Simulation summary

monoclinic Nb3TaHf4N8 (Pm, #6), neutral antisite Ta on the Nb sublattice (site 1 of 3), 32 atoms per supercell; r2SCAN+SOC; density of states within about 0.4 eV of the Fermi energy 0.247 states/eV per atom
monoclinic Pt3PdSi8 (C2/m, #12); r²SCAN; average volume per atom 15.9 Å³ per atom
Pd3Se2 (R3), P substituting for Se, 1 in 14; MACE-MPA-0 (machine-learned potential); energy of substitution -0.57 eV
TiAl2 (I41/amd), Li substituting for Ti, 1 in 8; r²SCAN; energy of substitution 1.28 eV